crystal	space group	system	theory	remark	E$_f$ [eV]
Hg2Sb2O7	Fd-3m	neutral O vacancy (2-fold site), 44-atom cell, from the pure elements	MS-B86bl	doubtful: it includes the strain energy of another functional's geometry	2.80
tetragonal Ni$_9$Si$_2$Sb	P4/mmm	neutral Sb-on-Si antisite defect (Sb$_\text{Si}$), 48-atom supercell, referenced to the pure elements	DFT-HSE06	doubtful: it includes the strain energy of another functional's geometry	1.21
hexagonal HfIr$_6$Si$_4$	P-6m2	neutral Hf-on-Ir antisite defect (Hf$_\text{Ir}$) (12-fold site), 33-atom supercell, referenced to the pure elements	DFT-r2SCAN	-	1.80
hexagonal NaTlO$_2$	P6$_3$/mmc	neutral Na vacancy (V$_\text{Na}$), 32-atom supercell, referenced to the pure elements	r2SCAN+D3(BJ)	-	4.47
tetragonal SrRh$_2$P$_2$	I4/mmm	neutral P-on-Rh antisite defect (P$_\text{Rh}$), 25-atom supercell, referenced to the pure elements	DFT-r2SCAN	-	2.54
Hf2Ti2Al3	Cmmm	neutral Al-on-Hf antisite, 28-atom cell, from the pure elements	DFT-r2SCAN	-	0.79
tetragonal Mg$_4$IrCu	P4/mmm	neutral Cu-on-Mg antisite defect (Cu$_\text{Mg}$) (13-fold site), 24-atom supercell, referenced to the pure elements	DFT-HSE06	doubtful: it includes the strain energy of another functional's geometry	0.88
rhombohedral Sn$_4$GeSi$_3$	R3m	neutral Si vacancy (V$_\text{Si}$) (next to 4 Si), 32-atom supercell, referenced to the pure elements	MACE-MPA-0 (machine-learned potential)	-	1.58
monoclinic Sr$_3$Pd$_7$Si$_2$	C2/m	neutral Pd vacancy (V$_\text{Pd}$) (6-fold site), 36-atom supercell, referenced to the pure elements	DFT-PBEsol	-	1.99
YAgSeTe	Cmm2	neutral Y vacancy (next to 4 Se and 2 Te), 32-atom cell, from the pure elements	DFT-PBEsol	-	6.19
MgCd2HgTe4	I-42m	neutral Cd interstitial, 40-atom cell, from the pure elements	DFT (LDA)	doubtful: it includes the strain energy of another functional's geometry	1.51
orthorhombic MgScZr$_2$	Pmm2	neutral Mg-on-Sc antisite defect (Mg$_\text{Sc}$), 32-atom supercell, referenced to the pure elements	MACE-MPA-0 (machine-learned potential)	-	0.15